Calculated properties

formula; symmetry; case; method; remark; result
Cd4Zn3S6Se; R3m; biaxially strained by +1% in the (0001) plane; PBEsol; -; "energy relative to the unstrained cell 1.505 meV/atom; mean in-plane stress, positive in tension 1.054 GPa"
BaPdCuGa; R3m; biaxially strained by -3% in the (0001) plane; TM; doubtful; energy relative to the unstrained cell 22.03 meV/atom
27R-silicon carbide; R3m; biaxially strained by -1.6% in the (0001) plane; EDIP (force field); -; "energy relative to the unstrained cell 8.668 meV/atom; mean in-plane stress, positive in tension -8.528 GPa"
Pb4SnTe5; R-3m; biaxially strained by -2% in the (0001) plane; MACE-MPA-0 (machine-learned potential); -; "energy relative to the unstrained cell 4.650 meV/atom; mean in-plane stress, positive in tension -1.077 GPa"
CaFe2O4-type strontium indate; -; ε = +2.4% along [001], all other strain components zero; r2SCAN+rVV10; -; "energy relative to the unstrained cell 5.708 meV/atom; uniaxial stress, positive in tension 5.708 GPa"
GeSi5; Imm2; ε = +3% along [001], all other strain components zero; GFN1-xTB (tight binding); -; "energy relative to the unstrained cell 7.516 meV/atom; uniaxial stress, positive in tension 3.500 GPa"
Rb2KTeH; P4/mmm; ε = +3% along [100], all other strain components zero; SG4; -; "energy relative to the unstrained cell 2.736 meV/atom; uniaxial stress, positive in tension 0.895 GPa"
Rb2K2BeAsP; R3m; -3% uniaxial strain along [11-20]; PET-OMat-S (machine-learned potential); -; "energy relative to the unstrained cell 2.383 meV/atom; uniaxial stress, positive in tension -0.692 GPa"
ScGa2AlN4; Pmm2; uniaxial strain ε = +2% along [100]; r2SCAN; -; "energy relative to the unstrained cell 3.561 meV/atom; uniaxial stress, positive in tension 4.864 GPa"
LuIr; P63/mmc; uniaxial strain ε = +1.2% along [0001]; MACE-MPA-0 (machine-learned potential); doubtful: it relaxed to a cell whose proportions differ from the given one's by over 8%; "energy relative to the unstrained cell 1.075 meV/atom; uniaxial stress, positive in tension 1.317 GPa"
HfIr2Ga; I4/mmm; biaxially strained by -2.4% in the (001) plane; PET-OMat-S (machine-learned potential); -; "energy relative to the unstrained cell 16.31 meV/atom; mean in-plane stress, positive in tension -7.116 GPa"
Sn4SSeTe2; R3m; biaxially strained by +2.4% in the (11-20) plane; r2SCAN; doubtful: the cells may differ in a second way, such as a distortion that only some of them made, so their differences needn't come from the stated change; energy relative to the unstrained cell 6.265 meV/atom
Mn2CoAl; F-43m; +1.5% shear, axes [110] and [001]; CHGNet 0.3.0 (machine-learned potential); -; "energy relative to the unstrained cell 0.597 meV/atom; shear stress 1.112 GPa"
Zn3S2Se; I-4m2; biaxially strained by -0.5% in the (100) plane; PBEsol; -; "energy relative to the unstrained cell 0.686 meV/atom; mean in-plane stress, positive in tension -0.697 GPa"
scheelite-type calcium molybdate; I41/a; uniaxial strain ε = +2% along [001]; LDA; -; "energy relative to the unstrained cell 1.725 meV/atom; uniaxial stress, positive in tension 2.214 GPa"
Al4P2AsSb; Amm2; biaxially strained by -0.75% in the (001) plane; N12; -; "energy relative to the unstrained cell 1.334 meV/atom; mean in-plane stress, positive in tension -0.922 GPa"